Simulation summary

With r²SCAN+rVV10, we obtain for La8AsP3Se4 in R-3m a ratio of absorption cross-section to particle volume for a small sphere suspended in water at wavelengths of 400 to 700 nm of 8.4 μm²/μm³ and a ratio of absorption cross-section to particle volume for a small sphere suspended in water at wavelengths of 700 to 1350 nm of 23 μm²/μm³. Calculations on HfBaF6 in Fm-3m with r²SCAN yield a calculated smallest valence-to-conduction band separation at the same k-point of 7.94 eV and a calculated Eg^SOC of 7.93 eV. Calculations on pseudocubic Si3P4 in P-43m with r²SCAN yield a compression modulus of 78 GPa. With HSE06, we obtain for CoNaFr2H6 in P-3m1 a calculated smallest valence-to-conduction band separation at the same k-point of 3.90 eV, a calculated Eg^SOC of 3.84 eV and a calculated direct band gap with SOC of 3.85 eV. With r²SCAN, we obtain for Pt2Pd2Sr2P3 in I-4m2 a ρλ along the worst axis of 63.1 ×10⁻¹⁶ Ω m². Calculations on RuRb2O4 in Pnma with r²SCAN shifted to the HSE06 gap yield a refractive index for 589 nm light polarised parallel to the a-axis of 1.94, a refractive index at 589 nm for light polarized along b of 1.92 and a refractive index for 589 nm light polarised parallel to the c-axis of 1.89. With r²SCAN+rVV10, we obtain for NdKS2 in R-3m a VB1–VB2 splitting of 0.00 eV. With r²SCAN, we obtain for Fe2LaGe2 in I4/mmm a N_5d(EF) of La in states/(eV·La atom) of 0.39, a N_4f(EF) of La in states/(eV·La atom) of 0.082, a N_3d(EF) of Fe in states/(eV·Fe atom) of 0.87, a N_4s(EF) of Ge in states/(eV·Ge atom) of 0.017 and a N_4p(EF) of Ge in states/(eV·Ge atom) of 0.18. Calculations on Y4Ca3Se8 in C2/m with r²SCAN+rVV10 yield a calculated bandgap of 0.0 eV. With r²SCAN, we obtain for Bi2Co2Y7 in Imm2 an electron occupation of the 4d subshell per yttrium atom of 2.1, a normalized first moment of the occupied Y 4d projected density of states about EF of -1.47 eV, an electron occupation of the 3d subshell per cobalt atom of 7.8, a normalized first moment of the occupied Co 3d projected density of states about EF of -1.86 eV, an electron occupation of the 6s subshell per bismuth atom of 1.6 and a normalized first moment of the occupied Bi 6s projected density of states about EF of -11.15 eV. With r²SCAN shifted to the HSE06 gap + SOC, we obtain for PbK2P4O12 in I-4 a refractive index perpendicular to the c axis at 589 nm of 1.65 and a refractive index for 589 nm light polarised parallel to the c-axis of 1.67. With r²SCAN, we obtain for ZnAu4Ac2Si3 in P-4m2 a first-neighbor distance r(Au–Si) of 2.52 Å, a first-neighbor distance r(Au–Zn) of 2.60 Å and a first-neighbor distance r(Ac–Si) of 3.39 Å.